DFT results

| Compound | Space group | Case | Functional | Remark | Result | experiment |
|---|---|---|---|---|---|---|
| cubic Ta₃AuAl₂C | Fd3̄m, No. 227 | - | DFT-r2SCAN | - | B0 210 GPa | - |
| BaCo2Ge2 | I4/mmm | - | DFT-r2SCAN | - | shear modulus G 36 GPa; modulus of elasticity in tension 90 GPa | - |
| monoclinic K₇AgSi₄O₁₂ | Pm, No. 6 | - | DFT-r2SCAN | - | calculated density 2.93 g/cc; energy above the lowest-energy combination of other phases 35 meV atom⁻¹; cohesive energy 4.96 eV/atom | - |
| orthorhombic Ba₂PbO₄ (barium orthoplumbate) | Pbam, No. 55 | - | DFT-PBEsol | - | calculated density 7.39 g/cc; energy above the lowest-energy combination of other phases 44 meV atom⁻¹ | Ba2PbO4 (tetragonal, I4/mmm): density 7.34 g/cm³ |
| monoclinic PtSnSi₂₂O₄₈ | C2/m, No. 12 | - | r²SCAN0 | - | calculated E_gap 6.17 eV | - |
| (150)-oriented orthorhombic SrNiIn₄ surface | Cmcm, No. 63 | no spin | DFT-r2SCAN | - | workfunction 3.66 eV | - |
| Heusler Cu2TiIn | Fm-3m | - | DFT-r2SCAN | - | shear modulus G 53 GPa; modulus of elasticity in tension 141 GPa | - |
| MnGa2O4 | R-3 | - | r²SCAN+U | - | B0 122 GPa | - |
| (001)-oriented wurtzite-derived Mg₂SbN₃ surface | Cmc2₁, No. 36 | - | r²SCAN+rVV10 | may be polar | E_surf 1.84 J m-2 | - |
| Rb7LiHf22Te48 | P1 | - | r²SCAN+rVV10 | - | B0 29 GPa | - |
| (112̄3)-oriented rhombohedral Nb₃ReOs surface | R3̄m, No. 166 | - | DFT-r2SCAN | - | E_surf 3.11 J m-2 | - |
| CdAl3Sb3Te | Pmm2 | - | DFT-r2SCAN | - | volume 30.7 A^3/atom | - |
| K7LiPb8O12 | R3 | (10-11) surface | DFT-r2SCAN | - | E_surf 0.35 J m-2 | - |
| tetragonal CoPd₇ | I4/mmm, No. 139 | - | DFT-r2SCAN | - | volume 14.6 A^3/atom | - |
| orthorhombic CoNi₄Al₃ | Cmmm, No. 65 | - | DFT-r2SCAN | - | volume 11.4 A^3/atom | - |
| orthorhombic SnTe (tin telluride) | Pnma, No. 62 | - | r²SCAN+rVV10 | - | magnetization M 0.00 μB/atom | - |
| orthorhombic Ta₁₁TcGe₂₄ | Pmmm, No. 47 | - | DFT-r2SCAN | - | calculated density 11.08 g/cc; energy above the lowest-energy combination of other phases 79 meV atom⁻¹; cohesive energy 5.33 eV/atom; density of states at the Fermi level 0.24 per eV per atom | - |
| Na3La4AgTe8 | R3m | - | r²SCAN+rVV10 | - | magnetization M 0.00 μB/atom | - |
| triclinic CsKNaTlF₆ | P1̄, No. 2 | - | HSEsol | - | magnetization M 0.00 μB/atom | - |
| rhombohedral Ta₁₆CuGe₄C₈Se₈ | R3m, No. 160 | - | DFT-r2SCAN | - | shear modulus G 38 GPa; modulus of elasticity in tension 101 GPa | - |
| triclinic Cs₃Na₉(BO₃)₄ | P1, No. 1 | - | DFT-r2SCAN | - | magnetization M 0.00 μB/atom | - |
| monoclinic Bi₅Ir₂O₁₂ | C2/m, No. 12 | - | DFT-r2SCAN | - | maximum on-site magnetic moment 0.25 μB; magnetization 0.00 T; magnitude of the spin polarisation of the Fermi-level density of states 0.00 %; energy by which FM order is favored over the best competing order -6 meV per magnetic atom | - |
| hexagonal NiMo₄S₈ | P6₃mc, No. 186 | - | DFT-HSE06 | - | calculated E_gap 0.63 eV | - |
| (001)-oriented tetragonal Rh₃ZnGeTe surface | P4/nmm, No. 129 | slab: large | RPBE | - | RPBE-calculated hydrogen adsorption energy ΔE_H* 0.23 eV; RPBE adsorption energy of OOH 4.51 eV; ΔE_H* − ΔE_OOH* from RPBE -4.28 eV | - |